crystal & symmetry & system & functional & remark & result & measured \\
\hline
Zr$_6$CoSn$_2$ & P$\bar{6}$2m, no. 189 & sodium at the zirconium position (13-fold site), 1 in 18 & r2SCAN & - & energy of substitution 1.86 eV & - \\
gray arsenic & R$\bar{3}$m, no. 166 & under +2.4% of biaxial strain in the (0001) plane & rev-vdW-DF2 & doubtful & c-axis lattice parameter 10.16 Å & unstrained As (α (A7), R-3m): a = 3.76, c = 10.55 Å (hexagonal axes) \\